crystal & space group & case & theory & IP [eV] \\
\hline
In2B2PAs3 & Cm & (010) surface, 3.7 Å film & r2SCAN+D3(BJ)-ATM & 5.46 \\